We ran r2SCAN+rVV10 on the reaction Si2H6 → SiH2(SiH3)* + H* (opening one of the surface's Si-Si bonds) on silicon (100) surface, 2×1 dimer reconstruction, with one chlorine atom on each dimer atom (1.18 nm² cell) and found that its length of the new Si-Si bond in the product is 2.34 Å and its length of the new H-Si bond in the product is 1.50 angstrom.